Computed values

According to TASK, VW3Se7Te in P3m1 has a net magnetization of 0.1 μ_B/atom.